## a-InGaZnO4 at a low density of 5.53 g/cm³, H atom (neighbours In at 1.91 Å (which has 5 O), In at 2.02 Å (5 O), Zn at 2.18 Å (4 O); nearest O at 2.42 and 2.54 Å) at interstitial H (charge -1; as H on metal; nearest metals In at 1.9 Å, In at 2.0 Å, Zn at 2.2 Å, Ga at 3.2 Å and Zn at 3.3 Å)
LAK on r²SCAN geometries results
remark: such values missed their lab check, which had only other elements; a learned potential made the glass; usually not the lowest form at this charge; the sign means little, as η is near 1
quadrupole coupling C_Q of ²H: 0.034 MHz
field-gradient asymmetry η: 0.91